Computed values

crystal	case	functional	remark	N-Si distance at the transition state (a bond that the reaction forms, shorter of two) [Å]	N-Si distance at the transition state (a bond that the reaction forms, longer of two) [Å]	lower bound on the transition state's imaginary frequency [cm-1]
otherwise H-covered 4H-SiC(0001)	reaction N2(g) → N2* (addition to dangling bonds; one N atom bonds to each site) at two neighbouring top atoms (bare Si and bare Si), 0.98 nm² cell	r2SCAN+rVV10	its electronic state is in doubt	2.80	2.80	109